Simulation summary

| Compound | Symmetry | Method | Result | lab value |
|---|---|---|---|---|
| KPdPS4 | P42/mnm | r²SCAN+rVV10 shifted to the HSE06 gap | refractive index at 589 nm (across c) 2.29; refractive index at 589 nm (along c) 2.03 | - |
| monoclinic Co1 Ge2 Ir1 Ta2 | Pm | r²SCAN shifted to the HSE06 gap | refractive index at 589 nm (along b) 4.87; refractive index at 589 nm (along a) 4.88; refractive index at 589 nm (perpendicular to the ab plane) 4.93 | - |
| monoclinic Ag1 Cl1 Cs4 I2 | P2/m | r²SCAN+rVV10 shifted to the HSE06 gap | refractive index at 589 nm (at 13° from a) 1.95; refractive index at 589 nm (at 32° from c) 1.96; refractive index at 589 nm (along b) 2.01 | - |
| triclinic Hf2 N2 O1 | P1 | r²SCAN shifted to the HSE06 gap | refractive index at 589 nm (at 26° from c) 2.55; refractive index at 589 nm (at 26° from b) 2.57; refractive index at 589 nm (at 44° from a) 2.59 | - |
| KCa(CO3)F | P-6m2 | r²SCAN shifted to the HSE06 gap | refractive index at 589 nm (across c) 1.58; refractive index at 589 nm (along c) 1.47 | - |
| hexagonal Ge1 Na1 Nd3 S7 | P63 | r²SCAN shifted to the HSE06 gap | refractive index at 589 nm (across c) 2.64; refractive index at 589 nm (along c) 2.66 | - |
| orthorhombic Cd1 Cl4 In2 | Pbam | r²SCAN+rVV10 shifted to the HSE06 gap | refractive index at 589 nm (along a) 2.25; refractive index at 589 nm (along b) 2.25; refractive index at 589 nm (along c) 2.41 | - |
| monoclinic Cl3 Li1 Na1 Tl1 | P21/m | r²SCAN+rVV10 shifted to the HSE06 gap | refractive index at 589 nm (at 35° from c) 1.78; refractive index at 589 nm (along b) 1.82; refractive index at 589 nm (at 20° from a) 1.84 | - |
| NaV2O4 | Pmc21 | r²SCAN+U shifted to the HSE06 gap | refractive index at 589 nm (along a) 2.88; refractive index at 589 nm (along b) 2.22; refractive index at 589 nm (along c) 2.60 | - |
| orthoferrite TmFeO3 | - | r²SCAN+U shifted to the HSE06 gap | refractive index at 589 nm (along a) 2.27; refractive index at 589 nm (along b) 2.21; refractive index at 589 nm (along c) 2.25 | - |
| hexagonal Fe3 Li2 O8 Sb1 | P63mc | r²SCAN+U shifted to the HSE06 gap | refractive index at 589 nm (across c) 2.15; refractive index at 589 nm (along c) 2.08 | - |
| C8H10N4O2 | P21/c | r²SCAN+rVV10 shifted to the HSE06 gap | refractive index at 589 nm (at 37° from c) 1.69; refractive index at 589 nm (along b) 1.94; refractive index at 589 nm (at 17° from a) 2.20 | - |
| trigonal O15 Ru4 Sr5 | P-3c1 | r²SCAN shifted to the HSE06 gap | refractive index at 589 nm (across c) 3.71; refractive index at 589 nm (along c) 3.76 | - |
| orthorhombic Ag7 Br1 Cl2 S2 | Imm2 | r²SCAN shifted to the HSE06 gap | refractive index at 589 nm (along a) 2.42; refractive index at 589 nm (along b) 2.46; refractive index at 589 nm (along c) 2.51 | - |
| BaY2PdSe4 | Cmcm | r²SCAN+rVV10 shifted to the HSE06 gap | refractive index at 589 nm (along a) 3.04; refractive index at 589 nm (along b) 2.86; refractive index at 589 nm (along c) 3.09 | - |
| monoclinic Li2 Mn3 O8 Te1 | C2/c | r²SCAN+U shifted to the HSE06 gap | refractive index at 589 nm (along b) 2.08; refractive index at 589 nm (perpendicular to the bc plane) 2.11; refractive index at 589 nm (along c) 2.30 | - |
| rhombohedral Bi3 K3 S8 U1 | R-3m | r²SCAN+rVV10 shifted to the HSE06 gap | refractive index at 589 nm (across c) 2.65; refractive index at 589 nm (along c) 2.35 | - |
| monoclinic As2 Mg1 | P21/c | r²SCAN+rVV10 shifted to the HSE06 gap | refractive index at 589 nm (at 15° from c) 3.07; refractive index at 589 nm (at 28° from a) 3.19; refractive index at 589 nm (along b) 3.29 | - |
| monoclinic As2 S3 | C2/m | r²SCAN+rVV10 shifted to the HSE06 gap | refractive index at 589 nm (at 3° from a) 3.42; refractive index at 589 nm (nearly perpendicular to the ab plane) 4.21; refractive index at 589 nm (along b) 5.32 | As2 S3 (amorphous, glass): refractive index = 2.3815 (at 10000 nm) |
| monoclinic C3 S3 Sc4 Y2 | C2/c | r²SCAN shifted to the HSE06 gap | refractive index at 589 nm (along b) 3.42; refractive index at 589 nm (along a) 3.42; refractive index at 589 nm (perpendicular to the ab plane) 3.78 | - |
| orthorhombic Ce1 S3 Sr1 | Pnma | r²SCAN shifted to the HSE06 gap | refractive index at 589 nm (along a) 3.61; refractive index at 589 nm (along b) 3.31; refractive index at 589 nm (along c) 3.48 | - |
| triclinic C7H13EuN2O12 | P-1 | r²SCAN+rVV10 shifted to the HSE06 gap | refractive index at 589 nm (perpendicular to the ab plane) 1.56; refractive index at 589 nm (at 22° from a) 1.72; refractive index at 589 nm (at 45° from b) 1.79 | - |
| monoclinic Li3 S6 Tb1 Y2 | C2/m | r²SCAN shifted to the HSE06 gap | refractive index at 589 nm (perpendicular to the ab plane) 2.36; refractive index at 589 nm (along a) 2.46; refractive index at 589 nm (along b) 2.46 | - |
| orthorhombic Cl1 Ge1 H3 | Cmc21 | r²SCAN+rVV10 shifted to the HSE06 gap | refractive index at 589 nm (along a) 1.68; refractive index at 589 nm (along b) 1.74; refractive index at 589 nm (along c) 1.76 | - |